amorphous oxide of In and Ga in the atomic ratio 1:1, In atom (bonded to 6 O; 3.40 Å from the defect) at interstitial H (charge -1; as H on metal; nearest metals Ga at 1.8 Å, In at 2.1 Å, In at 2.3 Å, In at 3.0 Å and Ga at 3.3 Å) by r²SCAN (remark: not checked against measurements; a learned potential made the glass; usually not the lowest form at this charge; without the cell's charged background, about 0.2 eV higher per unit of positive charge; with the core hole its sign may differ) => initial-state In 1s binding energy relative to the average for indium in the defect-free film 0.02 eV, initial-state In 1s core-level shift (CLS) from the same atom's binding energy in the pristine structure 0.05 eV
amorphous In-Ga-Zn oxide (In:Ga:Zn = 1:3:6), In atom (bonded to 5 O; to 6 O without the defect; 2.45 Å from the defect) at an O vacancy holding one H (charge +1; as H on metal; the missing O was bonded to 1 In, 1 Ga and 2 Zn; nearest metals Zn at 1.9 Å, Zn at 2.0 Å, Ga at 2.4 Å, In at 2.4 Å and Zn at 2.9 Å) by r²SCAN (remark: not checked against measurements; a learned potential made the glass; without the cell's charged background, about 0.2 eV higher per unit of positive charge; with the core hole its sign may differ) => initial-state In 1s binding energy relative to the average for indium in the defect-free film 0.59 eV, initial-state In 1s core-level shift (CLS) from the same atom's binding energy in the pristine structure 0.41 eV
amorphous oxide of In and Zn in the atomic ratio 2:1, In atom (bonded to 5 O; to 6 O without the defect; 3.42 Å from the defect) at an O vacancy (charge +2; the missing O was bonded to 3 In; nearest metals In at 2.1 Å, In at 2.5 Å, In at 2.8 Å, Zn at 3.0 Å and Zn at 3.3 Å) by r²SCAN (remark: not checked against measurements; a learned potential made the glass; includes a lasting rearrangement of the glass; without the cell's charged background, about 0.2 eV higher per unit of positive charge; with the core hole its sign may differ) => initial-state In 1s binding energy relative to the average for indium in the defect-free film 0.27 eV, initial-state In 1s core-level shift (CLS) from the same atom's binding energy in the pristine structure 0.07 eV
amorphous In-Zn oxide (In:Zn = 1:2), In atom (bonded to 5 O; 3.61 Å from the defect) at an O vacancy (charge +2; the missing O was bonded to 2 In and 2 Zn; nearest metals Zn at 2.2 Å, In at 2.5 Å, In at 2.6 Å, Zn at 2.7 Å and Zn at 3.1 Å) by r²SCAN (remark: not checked against measurements; a learned potential made the glass; without the cell's charged background, about 0.2 eV higher per unit of positive charge; with the core hole its sign may differ) => initial-state In 1s binding energy relative to the average for indium in the defect-free film 0.07 eV, initial-state In 1s core-level shift (CLS) from the same atom's binding energy in the pristine structure 0.09 eV
amorphous oxide of In and Ga in the atomic ratio 1:5, In atom (bonded to 5 O; 2.56 Å from the defect) at interstitial H (charge +1; as a hydroxyl; nearest metals Ga at 2.4 Å, In at 2.6 Å, Ga at 2.7 Å, Ga at 2.9 Å and Ga at 3.0 Å) by r²SCAN (remark: not checked against measurements; a learned potential made the glass; without the cell's charged background, about 0.2 eV higher per unit of positive charge; with the core hole its sign may differ) => initial-state In 1s binding energy relative to the average for indium in the defect-free film 0.37 eV, initial-state In 1s core-level shift (CLS) from the same atom's binding energy in the pristine structure 0.14 eV
amorphous multicomponent oxide with In, Ga and Zn cations in a mole ratio of 4:1:1, In atom (bonded to 6 O; 2.67 Å from the defect) at interstitial H (charge -1; as a hydroxyl; nearest metals In at 2.5 Å, In at 2.7 Å, In at 2.8 Å, In at 3.2 Å and In at 3.3 Å) by r²SCAN (remark: not checked against measurements; a learned potential made the glass; metals trap two of the electrons, and in HSE06 such forms are almost never as stable as charge +1; includes a lasting rearrangement of the glass; without the cell's charged background, about 0.2 eV higher per unit of positive charge; with the core hole its sign may differ) => initial-state In 1s binding energy relative to the average for indium in the defect-free film -0.26 eV, initial-state In 1s core-level shift (CLS) from the same atom's binding energy in the pristine structure -0.12 eV
amorphous multicomponent oxide with In, Ga and Zn cations in a mole ratio of 2:3:1, In atom (bonded to 6 O; 2.62 Å from the defect) at an O vacancy (charge 0; the missing O was bonded to 2 In, 1 Ga and 1 Zn; nearest metals Zn at 1.6 Å, Ga at 1.7 Å, In at 2.4 Å, In at 2.6 Å and In at 3.5 Å) by r²SCAN (remark: not checked against measurements; a learned potential made the glass; with the core hole its sign may differ) => initial-state In 1s binding energy relative to the average for indium in the defect-free film 0.74 eV, initial-state In 1s core-level shift (CLS) from the same atom's binding energy in the pristine structure 0.06 eV
amorphous oxide of In and Ga in the atomic ratio 2:1, In atom (with a share of the trapped electrons; neighbours O at 2.09, 2.13 and 2.23 Å; nearest metal In at 2.83 Å; 3.17 Å from the defect) at interstitial H (charge -1; as a hydroxyl; nearest metals In at 2.8 Å, In at 2.9 Å, Ga at 2.9 Å, In at 3.0 Å and In at 3.1 Å) by r²SCAN (remark: not checked against measurements; a learned potential made the glass; metals trap two of the electrons, and in HSE06 such forms are almost never as stable as charge +1; includes a lasting rearrangement of the glass; without the cell's charged background, about 0.2 eV higher per unit of positive charge; with the core hole its sign may differ) => initial-state In 1s binding energy relative to the average for indium in the defect-free film 0.20 eV, initial-state In 1s core-level shift (CLS) from the same atom's binding energy in the pristine structure 0.17 eV
amorphous oxide of In and Ga in the atomic ratio 3:1, In atom (bonded to 4 O; to 5 O without the defect; 2.99 Å from the defect) at interstitial H (charge -1; as a hydroxyl; nearest metals In at 2.5 Å, In at 2.6 Å, In at 2.8 Å, In at 3.0 Å and In at 3.3 Å) by r²SCAN (remark: not checked against measurements; a learned potential made the glass; it may ionize in a larger cell; metals trap two of the electrons, and in HSE06 such forms are almost never as stable as charge +1; without the cell's charged background, about 0.2 eV higher per unit of positive charge; with the core hole its sign may differ) => initial-state In 1s binding energy relative to the average for indium in the defect-free film 0.50 eV, initial-state In 1s core-level shift (CLS) from the same atom's binding energy in the pristine structure 0.33 eV
amorphous oxide of In and Zn in the atomic ratio 5:1, In atom (bonded to 5 O; 3.98 Å from the defect) at an O vacancy holding one H (charge -1; as H on metal; the missing O was bonded to 3 In; nearest metals In at 1.7 Å, In at 2.0 Å, In at 2.3 Å, In at 2.9 Å and Zn at 3.4 Å) by r²SCAN (remark: not checked against measurements; a learned potential made the glass; the structure isn't a minimum in HSE06; it may ionize in a larger cell; metals trap two of the electrons, and in HSE06 such forms are almost never as stable as charge +1; without the cell's charged background, about 0.2 eV higher per unit of positive charge; with the core hole its sign may differ) => initial-state In 1s binding energy relative to the average for indium in the defect-free film -0.13 eV, initial-state In 1s core-level shift (CLS) from the same atom's binding energy in the pristine structure 0.13 eV
amorphous oxide of In and Zn in the atomic ratio 1:1, In atom (bonded to 5 O; 3.03 Å from the defect) at interstitial H (charge -1; as a hydroxyl; nearest metals Zn at 2.5 Å, Zn at 2.7 Å, In at 2.8 Å, In at 2.8 Å and In at 3.0 Å) by r²SCAN (remark: not checked against measurements; a learned potential made the glass; it may ionize in a larger cell; metals trap two of the electrons, and in HSE06 such forms are almost never as stable as charge +1; without the cell's charged background, about 0.2 eV higher per unit of positive charge; with the core hole its sign may differ) => initial-state In 1s binding energy relative to the average for indium in the defect-free film -0.19 eV, initial-state In 1s core-level shift (CLS) from the same atom's binding energy in the pristine structure 0.05 eV
low-density amorphous InGaZnO$_{4}$ (5.24 g/cm³), In atom (with a share of the trapped electrons; neighbours O at 2.12, 2.12, 2.16 and 2.50 Å; nearest metal Zn at 2.69 Å; 1.7 Å from the defect) at an O vacancy with one H 2.5 Å away (charge -1; as H on metal; the missing O was bonded to 2 In and 2 Zn; the metals nearest to the vacant site are In at 1.7 Å, Zn at 1.8 Å, In at 2.1 Å, Zn at 2.3 Å and Ga at 3.4 Å) by r²SCAN (remark: not checked against measurements; a learned potential made the glass; it may ionize in a larger cell; metals trap two of the electrons, and in HSE06 such forms are almost never as stable as charge +1; without the cell's charged background, about 0.2 eV higher per unit of positive charge; with the core hole its sign may differ) => initial-state In 1s binding energy relative to the average for indium in the defect-free film -0.23 eV, initial-state In 1s core-level shift (CLS) from the same atom's binding energy in the pristine structure 0.13 eV
amorphous multicomponent oxide with In, Ga and Zn cations in a mole ratio of 3:2:1, In atom (bonded to 5 O and 1 H; to 6 O without the defect; 2.17 Å from the defect) at interstitial H (charge -1; as H on metal; nearest metals In at 1.8 Å, In at 2.2 Å, Zn at 2.8 Å, In at 3.2 Å and Ga at 3.4 Å) by r²SCAN (remark: not checked against measurements; a learned potential made the glass; usually not the lowest form at this charge; without the cell's charged background, about 0.2 eV higher per unit of positive charge; with the core hole its sign may differ) => initial-state In 1s binding energy relative to the average for indium in the defect-free film 0.17 eV, initial-state In 1s core-level shift (CLS) from the same atom's binding energy in the pristine structure -0.07 eV
amorphous In-Ga-Zn oxide (In:Ga:Zn = 5:1:3), In atom (with a share of the trapped electrons; neighbours O at 2.08, 2.12, 2.17 and 2.59 Å; nearest metal In at 3.03 Å; 1.7 Å from the defect) at an O vacancy (charge 0; the missing O was bonded to 2 In, 1 Ga and 1 Zn; nearest metals In at 1.7 Å, In at 1.9 Å, Zn at 2.6 Å, Ga at 3.2 Å and Ga at 3.3 Å) by r²SCAN (remark: not checked against measurements; a learned potential made the glass; with the core hole its sign may differ) => initial-state In 1s binding energy relative to the average for indium in the defect-free film 0.30 eV, initial-state In 1s core-level shift (CLS) from the same atom's binding energy in the pristine structure 0.14 eV
amorphous multicomponent oxide with In, Ga and Zn cations in a mole ratio of 2:1:3, In atom (bonded to 6 O; 2.63 Å from the defect) at interstitial H (charge +1; as a hydroxyl; nearest metals In at 2.5 Å, Zn at 2.6 Å, In at 2.6 Å, Zn at 2.7 Å and Zn at 2.8 Å) by r²SCAN (remark: not checked against measurements; a learned potential made the glass; without the cell's charged background, about 0.2 eV higher per unit of positive charge; with the core hole its sign may differ) => initial-state In 1s binding energy relative to the average for indium in the defect-free film -0.11 eV, initial-state In 1s core-level shift (CLS) from the same atom's binding energy in the pristine structure 0.27 eV
amorphous In-Ga-Zn oxide (In:Ga:Zn = 3:1:1), In atom (bonded to 5 O; 2.50 Å from the defect) at an O vacancy with one H 2.8 Å away (charge -1; as H on metal; the missing O was bonded to 3 In and 1 Ga; the metals nearest to the vacant site are Ga at 1.4 Å, In at 2.0 Å, In at 2.5 Å, In at 3.6 Å and Ga at 3.9 Å) by r²SCAN (remark: not checked against measurements; a learned potential made the glass; metals trap two of the electrons, and in HSE06 such forms are almost never as stable as charge +1; without the cell's charged background, about 0.2 eV higher per unit of positive charge; with the core hole its sign may differ) => initial-state In 1s binding energy relative to the average for indium in the defect-free film 0.61 eV, initial-state In 1s core-level shift (CLS) from the same atom's binding energy in the pristine structure 0.25 eV